DFT results

Formula & Symmetry & Method & Optical absorption per unit volume of a small spherical particle in water between 400 and 700 nm [μm²/μm³] & Optical absorption per unit volume of a small spherical particle in water between 700 and 1350 nm [μm²/μm³] \\
\hline
Y$_{4}$SiN$_{3}$ & No. 194 & r²SCAN & 26 & 8.9 \\